Simulation summary

wurtzite AlN with Mg on 6.25% of the cation sites and W on 2.08% of the cation sites (stress-free, one quasi-random Al44Mg3WN48 cell, uniform polarization reversal through the layered hexagonal structure) was studied in HSE06 on r2SCAN+rVV10 geometries (remark: not checked against measurements), where its switching barrier equals 177.4 meV per formula unit.

Within r2SCAN+rVV10, Al-doped monoclinic Hf<sub>0.25</sub>Zr<sub>0.75</sub>O<sub>2</sub> (P21/c) with Al on 6.25% of cation sites and charge-compensating vacancies on 1.56% of O sites (fully relaxed, single Zr<sub>23</sub>Hf<sub>7</sub>Al<sub>2</sub>O<sub>63</sub> SQS) is found to have a monoclinic angle of 99.3 degrees and a volume per cation site of 34.63 Å³.

Within optB88-vdW//rev-vdW-DF2, the surface reaction Cu(hfac)(cod)* -> Cu(cyclo[CH<sub>2</sub>CH<sub>2</sub>CHCHCH<sub>2</sub>CHCHCH])(hfac)* + H* over the Al-terminated (001) surface of θ-phase CuAl<sub>2</sub> precovered with 3.8 C<sub>2</sub>H<sub>5</sub> per nm² (1.83 nm² cell, cod: 1,5-cyclooctadiene, hfac: hexafluoroacetylacetonate) (remark: the same calculation in rev-vdW-DF2 missed its lab check on clean surfaces' barriers; the layer rearranges into a higher form than its reference, and a lower one may exist; an adsorbed state may be short-lived; it may split as it lands; the surface itself rearranges) is found to have an activation barrier from the adsorbed reactant of 1.32 eV.

the gas-phase reaction Cr(CO)5(NH3) → Cr(CO)4(NH3) + CO was studied in ωB97M-V//PBE0-D3(BJ) (remark: this method missed its lab check), where its Gibbs energy of reaction at 700 K and 1 bar equals 21 kJ/mol.

Within harmonic transition-state theory on r2SCAN+rVV10//rev-vdW-DF2, the reaction Ir(acac)(CO)<sub>2</sub>* → Ir(CH<sub>3</sub>C(O)CC(CH<sub>3</sub>)O)(CO)<sub>2</sub>* + H* on Ir(111) precovered with 11.2 Al per nm² (1.61 nm² cell, acac: acetylacetonate) (remark: the same calculation in rev-vdW-DF2 missed its lab check on clean surfaces' barriers; the barrier may be far too high, as the path may not begin at the reactant's lowest pose; the surface itself rearranges; the search may have missed a lower arrangement of the layer; the barrier may be too low, as DFT didn't follow the whole path; may be too fast, as any rise to the separated fragments isn't counted) is found to have a log10 of the reaction probability per collision from the gas (300 °C) of 0.0.

gaseous In(PH3) (name: (phosphine)indium) was studied in binary-encounter-Bethe (BEB) theory on G0W0 levels//ωB97X-D3(BJ) (remark: this method missed its lab check), where its peak total electron-impact ionization cross section equals 11.1 Å².

Ho-doped polar orthorhombic ZrO<sub>2</sub> (Pca2₁) with Ho on 12.5% of cation sites and charge-compensating vacancies on 3.12% of O sites (fully relaxed, single Zr<sub>28</sub>Ho<sub>4</sub>O<sub>62</sub> SQS) was studied in hybrid DFT (HSE06) (remark: not checked against measurements; a more distorted form of the stress-free polar phase is lower), where its lattice constant a equals 5.284 Å, its lattice constant b equals 5.100 Å and its lattice constant c equals 5.152 Å.

Within ωB97M-V/SMD//B3LYP-D4, the second intermediate for Si-N bond breaking in Si3N4 wet etching by aqueous H<sub>3</sub>PO<sub>4</sub> (cluster model SiF<sub>3</sub>-N(SiH<sub>3</sub>)<sub>2</sub>) (2 further explicit waters, etchant at 1 mol/L, associative path; at this point: adduct) is found to have a Si-N Wiberg bond order (bond to the leaving group) of 0.73, an intrinsic atomic orbital charge on the central Si of 1.96 e, an intrinsic atomic orbital charge on the leaving N of -1.33 e and a Si-O Wiberg bond order (new bond) of 0.64.